formula  symmetry  system  theory  remark  result
ReNa₂F₆  #164  -  LDA  -  maximum site-projected spin moment 2.414 μB
NdOAt  #129  -  LDA  -  maximum site-projected spin moment 3.045 μB
Al₂Ir₃Mn  #164  AFM ↑↓↑↓  LDA  -  maximum site-projected spin moment 3.370 μB; energy relative to the solution from a ferromagnetic initial guess 50.81 meV per Mn atom
FeCaSb₂O₆  #146  -  r2SCAN  -  maximum site-projected spin moment 3.710 μB
C₄H₁₂Cl₂CuN₂₀  #104  -  HSE06+D3(BJ)  -  maximum site-projected spin moment 0.760 μB
NbV₂TiO₈  #10  under 2.5 GPa  HSE06  -  maximum site-projected spin moment 1.489 μB
vanadium(III) bromide  #12  FM state  r2SCAN  -  maximum site-projected spin moment 1.908 μB
FeOsBaO₆  #149  -  MS-B86bl  -  maximum site-projected spin moment 1.312 μB
SnCoF₆  #87  FM state  vdW-DF-cx  -  maximum site-projected spin moment 2.645 μB
FeBaSbO₆  #149  FM state  PBEsol  -  maximum site-projected spin moment 2.264 μB
IrBa₄O₆  #167  -  PBEsol  -  maximum site-projected spin moment 0.538 μB
VPtSe3Te  Pm  -  HSE06+D3(BJ)  -  maximum site-projected spin moment 1.380 μB
ScFeBi₂O₆  #123  constrained to the Bi₂FeAlO₆ lattice  HSE06  -  maximum site-projected spin moment 0.939 μB
CoAuNa₂O₄  #6  under 8 GPa  DD-r2SCANH  -  maximum site-projected spin moment 1.790 μB
α-oxygen  #12  C2/c symmetry prior to optimization  DD-r2SCANH  -  maximum site-projected spin moment 0.869 μB
C14H24N2NiO15P4  C2/c  +1% biaxial strain in the (001) plane  r2SCAN  -  maximum site-projected spin moment 1.687 μB
NiAg2Cu4  R3m  -  PBEsol  doubtful  maximum site-projected spin moment 0.000 μB
NpBr3  P63/m  -  HISS  -  maximum site-projected spin moment 3.853 μB
FePb₂AsO₆  #225  -  MS1  not the ground state  maximum site-projected spin moment 4.095 μB
VMnCsF₆  #149  -  HSE06  -  maximum site-projected spin moment 4.644 μB
V₂Al₂BaO₈  #147  constrained to the BaAl₂Zr₂O₈ lattice  PBEsol+U  -  maximum site-projected spin moment 1.125 μB
cesium hexafluoromanganate(IV)  #164  biaxially strained by +2% in the (0001) plane  HSE06  -  maximum site-projected spin moment 2.889 μB
CuFeAg₂P₂O₈  #81  uniaxial strain ∥ [001]: +3%, transverse dimensions constant  r2SCAN+rVV10  -  maximum site-projected spin moment 3.637 μB
Ni₅Ba₆O₁₅  #155  ε_biax = +2% in the (10-10) plane, all other strains zero  AK13  -  maximum site-projected spin moment 1.611 μB
FeNbGe2  Pmmn  spins 90° spiral  PBEsol  -  maximum site-projected spin moment 2.139 μB
DyCd₃  #139  -  r2SCAN  doubtful: the cells may differ in a second way, such as a distortion that only some of them made, so their differences needn't come from the stated change  maximum site-projected spin moment 4.599 μB
MoV₂Se₆  #187  -  rev-vdW-DF2  -  maximum site-projected spin moment 0.814 μB
Fe₂Sr₂OSe₂F₂  #139  antiferromagnetic order between adjacent (101) planes  r2SCAN  -  maximum site-projected spin moment 3.468 μB; E − E_FM (reference started ferromagnetic) -4.31 meV per Fe atom
PdFeSe₄  #12  spiral magnetic structure, 120° turn angle  HSE06  -  maximum site-projected spin moment 2.664 μB
Mn₂CuSe₄  #227  parallel spins  HSE06  -  maximum site-projected spin moment 3.911 μB
RuKO₃  #14  biaxially strained by +0.5% in the (001) plane  HSE06  -  maximum site-projected spin moment 0.493 μB
CrKSe₂  #166  -  WC  -  maximum site-projected spin moment 2.810 μB; spin-orbit-induced magnetic anisotropy energy (positive for an easy axis) 0.011 meV/atom; uniaxial magnetocrystalline anisotropy constant K_u (positive for easy axis) 0.077 MJ/m³; local orbital moment on the most magnetic species -0.001 μB